Computed values

compound & system & functional & remark & result \\
\hline
unsupported (111) nanosheet comprising 6 cationic layers of orthorhombic Pca21-Hf$_{0.5}$Zr$_{0.5}$O$_2$ & polar axis c, Hf and Zr in alternate planes, with 1 × (OH⁻ added on the positive face and H⁺ added on the negative face), doped with 1 Ge for Hf per 45 Å² cell, dopants in the middle layers & LDA on r2SCAN+rVV10 geometries & not checked against measurements & Ge dissolution energy from rutile-phase GeO$_2$, with monoclinic HfO$_2$ as by-product 1.130 eV per Ge \\
a free-standing (111) film of 6 cation layers cut from monoclinic (P21/c) ZrO2 & bare, doped with 1 Ge for Zr per 49 Å² cell, dopants in the outermost cation layer & LDA on r2SCAN+rVV10 geometries & not checked against measurements; includes a lasting rearrangement of the host & Ge dissolution energy from rutile-phase GeO$_2$, with monoclinic ZrO$_2$ as by-product 0.340 eV per Ge; change in vacuum-level offset upon doping (face nearer the dopants minus far face) 0.38 eV \\